Within LAK, Mo2Co3Si4 (space group Imm2) (+3.6% biaxial strain in the (001) plane) is found to have a calculated band gap of 0.0 eV.
GaAlS2Se (space group Cmc21, orthorhombic) (under biaxial strain of +0.8% in the (010) plane) was studied in mTASK, where its calculated band gap equals 3.7 eV.
Within DFT (r2SCAN), the indium tin bismuth antimonide In4Sn4BiSb3 (space group Cm, monoclinic) is found to have a calculated band gap of 0.0 eV.
CoNiSn2 intermetallic (space group P21/m, monoclinic) was studied in hybrid DFT (HSE06), where its calculated band gap equals 0.0 eV.
Within r²SCAN+rVV10, Nb4Au3 intermetallic (space group P6/mmm, hexagonal) is found to have a calculated band gap of 0.0 eV.
Within hybrid DFT (HSE06), Tb3Ga5O12 (space group Ia-3d) is found to have a calculated band gap of 3.7 eV.
TlIF6 (space group R-3m, rhombohedral) was studied in HSEsol, where its calculated band gap equals 4.8 eV.
Within DFT (r2SCAN), Ge3Si3N8 (space group R3) (-1.5% uniaxial strain along [0001]) is found to have a calculated band gap of 3.6 eV.
Within hybrid DFT (HSE06), Cr5B3 (space group I4/mcm) (+1.5% biaxial strain in the (001) plane, other dimensions held) is found to have a calculated band gap of 0.0 eV. Experimentally, unstrained Cr5B3 (I4/mcm) has a band gap of 0 eV (metallic, no gap).
Within HSEsol, Al2PoTe2 (space group Imm2, orthorhombic) is found to have a calculated band gap of 1.1 eV.
fergusonite LuNbO4 (space group C2/c) (+1.5% biaxial strain in the (001) plane) was studied in hybrid DFT (HSE06), where its calculated band gap equals 5.4 eV.
TaNb6 intermetallic (space group I4/mmm, tetragonal) (+2.4% equibiaxial strain in (001), other strain components zero) was studied in SG4, where its calculated band gap equals 0.0 eV.
CoAg intermetallic (space group P21/m, monoclinic) was studied in DFT (r2SCAN), where its calculated band gap equals 0.0 eV.
Within DFT (PBEsol), the zinc lanthanum gold telluride Zn2LaAuTe4 (space group P2/m, monoclinic) (under 3 GPa pressure) is found to have a calculated band gap of 0.0 eV.
Within DFT (PBEsol), the tin lead telluride Sn3PbTe4 (space group Pm-3m, cubic) (under 3 GPa pressure) is found to have a calculated band gap of 0.0 eV.
HfWSeTe3 (space group Pm) was studied in r²SCAN+rVV10, where its calculated band gap equals 0.0 eV.
Within rVV10, CH3N3O2Se (space group P-1, triclinic) (under 4 GPa pressure) is found to have a calculated band gap of 2.9 eV.
Within HISS, In6AgZnAu4Y4La2 (space group Imm2, orthorhombic) is found to have a calculated band gap of 0.0 eV.
the yttrium nitride Y5N (space group R-3m, rhombohedral) was studied in hybrid DFT (HSE06), where its calculated band gap equals 0.0 eV.
Mo2SSe2Te (space group P3m1) (+3% biaxial strain in the (0001) plane, other dimensions held) was studied in hybrid DFT (HSE06), where its calculated band gap equals 0.4 eV.
Within hybrid DFT (HSE06), CuGdSTe (space group R-3m, rhombohedral) is found to have a calculated band gap of 1.7 eV.
Sb2Ga2Se3Te3 (space group P2/m, monoclinic) (+5.4% shear, axes [010] and [100]) was studied in rev-vdW-DF2, where its calculated band gap equals 0.0 eV.
LaFCl2 (space group P63/mmc) (-0.8% biaxial strain in the (0001) plane) was studied in HSE12s, where its calculated band gap equals 6.1 eV.
the titanium molybdenum sulfide TiMoS4 (space group P-6m2, hexagonal) (under biaxial strain of +2% in the (0001) plane) was studied in DFT-LDA, where its calculated band gap equals 0.0 eV.